First-principles data

Calculations on O substituting for N (site 6 of 8) in monoclinic GeSi5N8 [Pm] (1-in-24 replacement) with PBEsol (remark: doubtful) yield a total spin moment m_s of the cell of 0.424 Bohr magnetons and a largest local spin magnetic moment μ_spin of 0.035 Bohr magnetons.